DFT results

Formula & System & Theory & Remark & Result \\
\hline
heavily Mg-doped InAlP$_2$ (P-4m2) with 6.25% substitution on the Al sublattice (6.8×10²⁰ cm⁻³) & ordered alloy, periodic neutral dopants on -42m-symmetry sites, pristine r2SCAN cell & r2SCAN & not checked against measurements & ⟨d$_{NN}$⟩ around Mg 2.508 Å; displacement of the Mg atom from its ideal lattice site 0.00 Å; average bond length of the replaced host atom before doping 2.389 Å \\
surface-fluorinated ($\bar{1}$11)-oriented monoclinic HfO$_2$ (fluorine areal density 18.3 nm⁻²) & N atom (bonded to 2 C and Hf, and to Hf of the surface) of intact adsorbed HfCp(NMe2)3, at a coverage of 0.76/nm² & r2SCAN on r2SCAN+rVV10 geometries & the surface is metastable, as it has a lower form; a bond of the surface opens & ground-state partial charge on N from Bader analysis -1.30 e; N Bader charge (core-hole state, incl. hole charge) -1.21 e; ΔN$_{Bader}$ of the adsorbate (core-hole state minus ground state, overestimates charge transfer) 0.22 \\
amorphous Al2O3 on amorphous In3GaZn2O8 & O atom (bonded to 3 Al at 1.79 to 1.92 Å; 2.7 Å from the defect's centre; 5.4 Å into the amorphous Al2O3 from the other interface) at an O vacancy with added F (charge +1; 5.1 Å into the amorphous Al2O3 from the interface) in a stack & PBEsol ΔSCF on HSE06 geometries & atoms' shifts narrowly missed their lab check; one small model of the interface & ΔE$_B$(O 1s) relative to the same atom in the defect-free system 0.75 eV; O 1s initial-state shift referenced to the same atom without the defect 0.83 eV; final-state component of the O 1s CLS vs. the same atom in the defect-free cell -0.08 eV \\
amorphous In-Ga-O with In:Ga = 1:5 & O atom (bonded to 1 In and 2 Ga; 3.54 Å from the defect) at an O vacancy holding one H (charge -1; as H on metal; the missing O was bonded to 1 In and 2 Ga; nearest metals Ga at 1.6 Å, In at 1.7 Å, Ga at 2.2 Å, Ga at 3.3 Å and In at 3.4 Å) & r2SCAN & such values missed their lab check; a learned potential made the glass; metals trap two of the electrons, and in HSE06 such forms are almost never as stable as charge +1; includes a lasting rearrangement of the glass & ¹⁷O C_Q 5.54 MHz; quadrupolar asymmetry parameter η$_Q$ 0.46 \\
IM3 of F⁻-mediated Si-O bond scission in the SiF$_3$-OSiH$_3$ cluster (SiO$_2$ model) in aqueous solution & 1 further explicit water, etchant at 1 mol/L, associative path; at this point: adduct & B3LYP-D4/C-PCM & - & interatomic distance r(Si-O) for the bond to the departing group 2.061 Å \\
amorphous form of InGaZnO$_4$ & O atom (bonded to 1 In and 2 Ga; 3.76 Å from the defect) at an O vacancy with one H 2.7 Å away (charge -1; as H on metal; the missing O was bonded to 1 In and 2 Zn; the metals nearest to the vacant site are Zn at 1.2 Å, Zn at 1.8 Å, In at 2.3 Å, Ga at 2.9 Å and Ga at 2.9 Å) & LAK on r2SCAN geometries & such values missed their lab check; a learned potential made the glass; metals trap two of the electrons, and in HSE06 such forms are almost never as stable as charge +1 & ¹⁷O C_Q 4.22 MHz \\
gas-phase protolysis Rh(C2H4)2(acac) + PH3 → Rh(C2H4)2(PH2) + Hacac & Hacac: acetylacetone (enol), acac: acetylacetonate & ωB97X-D3(BJ) & - & entropy of the singlet transition state relative to the separated reactants at 298 K and 1 bar -132.3 J/(mol K); zero-point energy correction to the activation enthalpy from separated reactants (singlet pathway) -4.0 kJ/mol \\
gas-phase reaction HfEt(OMe)3 → Hf(OMe)3 + Et & - & PBE0-D3(BJ) & not checked against measurements & ΔS(298 K, 1 bar) for the reaction 191 J/(mol K) \\